First-principles data

With r2SCAN with independent particles and HSE06's gap, we obtain for La3AlTiTe7 (space group P63) an electronic permittivity by independent particles of 8.96, a limiting solar efficiency of a film 30 nm thick of 10.0 % and an absorption coefficient at 589 nm of 1.35 per μm.
Calculations on V10SrO15 (space group Cmce, no. 64) with r2SCAN+U with independent particles and r2SCAN+U's gap yield an electronic permittivity by independent particles of 8.07, an absorption coefficient at 589 nm of 12.84 per μm and a limiting solar efficiency of a film 30 nm thick of 13.2 %.